[LC-ωPBE-D3(BJ)/SMD//B3LYP-D4] etch reaction of Si(SiH3)2(OH)-SiH3 with NH4⁺/F⁻ (silicon cluster model, Si-Si bond breaking, aqueous), explicit solvation by 3 extra waters, 1 molar etchant in preassociated form, associative channel (remark: this method missed its lab check): Gibbs free energy barrier at 25 °C (largest rise from the reactants or any preceding minimum) = 87.9 kJ mol⁻¹, lg(k/s⁻¹) per bond from Eyring theory at 25 °C and c(preassociated etchant) = 1 mol/L = -2.6
[r²SCAN] glassy Ga2O3, 16 O atoms (those within 4 Å of the defect) at an O vacancy holding two H (charge 0; as two H on metals; the missing O was bonded to 3 Ga; nearest metals Ga at 1.6 Å, Ga at 1.8 Å, Ga at 2.7 Å, Ga at 2.8 Å and Ga at 3.4 Å) (remark: not checked against measurements; a learned potential made the glass): average defect-induced change in the initial-state O 1s binding energy of the same atoms = 0.04 eV
[r2SCAN+rVV10] β-Si3N4(0001) substrate with reactive-site densities of 6.0 NH2/nm² and 6.0 NH/nm², reaction N-H* + SiMe3(OMe) → N-SiMe3* + MeOH (first ligand exchange), 1.50 nm² supercell: d_Si-N (new bond, final state) = 1.72 angstrom
[RPBE-D3//r2SCAN+rVV10] tBuNH2 adsorbed on Si(100)-(2×1), with one H on each dimer atom, molecularly adsorbed at 0.85 per nm² (remark: not checked against measurements): E_ads (negative for stable adsorption) = -0.29 eV
[ωB97M-V//ωB97X-D3(BJ)] the gas-phase protolysis NbBr5 + N2H4 → Nb(NH2NH)Br4 + HBr (remark: this method missed its lab check on transition metals' reaction enthalpies): ΔH of reaction at 298 K = -51.1 kJ mol⁻¹, free enthalpy of reaction ΔrG at 100 °C and 1 bar = -43.1 kJ mol⁻¹, free enthalpy of reaction ΔrG at 200 °C and 1 bar = -41.6 kJ mol⁻¹, free enthalpy of reaction ΔrG at 300 °C and 1 bar = -40.3 kJ mol⁻¹, free enthalpy of reaction ΔrG at 400 °C and 1 bar = -39.2 kJ mol⁻¹
[HSE06 ΔSCF on r2SCAN geometries] amorphous InGaZnO4 with a low mass density of 5.53 g cm⁻³, Ga atom (neighbours O at 1.80, 1.81, 1.84 and 1.95 Å; nearest metal Zn at 3.06 Å; 2.32 Å from the defect) at interstitial H (charge +1; as a hydroxyl; nearest metals Ga at 2.3 Å, Zn at 2.6 Å, Zn at 2.9 Å, Zn at 3.6 Å and Zn at 3.6 Å) (remark: not checked against measurements; a learned potential made the glass; includes a lasting rearrangement of the glass; without the cell's charged background, about 0.2 eV higher per unit of positive charge): EB(Ga 2p) − ⟨EB(Ga 2p, defect-free film)⟩ = -0.04 eV
[transition-state theory on r2SCAN+rVV10] m-ZrO2(-111) hydroxylated with 4.5 bridging OH nm⁻², tetrakis(dimethylamido)hafnium adsorbed on a full inhibitor layer of butanal (bound by butanal + H* → C4H9O*; 3.0 per nm²), less one molecule per cell,, surface cell area 1.33 nm², p = 10 Pa (remark: not checked against measurements; with estimated vibrations): log10 of the equilibrium site occupancy (fraction of sites) by the intact molecule at 250 °C, neglecting reactions = -1.9
[ωB97M-V//PBE0-D3(BJ)] gas-phase reaction SbEt → Sb + Et: DH_298 (bond dissociation enthalpy) = 191.4 kJ mol⁻¹, free energy change ΔG for the reaction at 298 K, 1 bar = 153 kJ mol⁻¹, free energy change ΔG for the reaction at 500 K, 1 bar = 127 kJ mol⁻¹, free energy change ΔG for the reaction at 700 K, 1 bar = 101 kJ mol⁻¹
[rev-vdW-DF2] AlH2(CH3) adsorbate on RuAl(100), Al-terminated (remark: this method missed its lab check on binding energies): adsorption free energy in the harmonic approximation at 200 °C and 10 Pa = -1.03 eV, adsorption free energy in the harmonic approximation at 300 °C and 10 Pa = -0.76 eV, adsorption free energy in the harmonic approximation at 400 °C and 10 Pa = -0.49 eV
[scalar-relativistic CCSD(T)] an isolated pair of neutral Al and Zr atoms, lowest electronic state found, relative to the separate atoms (remark: not checked against measurements): interatomic potential at 1.2 Å = 47.29 eV, interatomic potential at 1.3 Å = 31.19 eV, interatomic potential at 1.4 Å = 20.71 eV, interatomic potential at 2 Å = 0.860 eV, interatomic potential at 2.2 Å = -0.366 eV, interatomic potential at 2.4 Å = -1.149 eV
[r2SCAN-D4//ωB97X-D3(BJ)] gaseous Ga(NH2)3, name: triamidogallium (remark: not checked against measurements; the ion is at best metastable): electron affinity E(optimized neutral) − E(optimized anion) = -0.07 eV, vertical photodetachment energy of the anion = 0.66 eV
[rev-vdW-DF2] elementary step cyclo[CCCH2CHCCHCH2CH]* + O* -> cyclo[CCCH2CHCCCH2CH]* + OH* on the Ir(111) surface (remark: a much lower path may exist): dTS(C-H), breaking bond = 1.33 angstrom, length of the forming H-O bond in the transition state = 1.33 angstrom, imaginary frequency of the transition state (magnitude, rigid slab) = 1459 1/cm, net Bader charge on the adsorbate in the activated complex = -1.09 e, ZPE correction to the forward barrier = -0.16 eV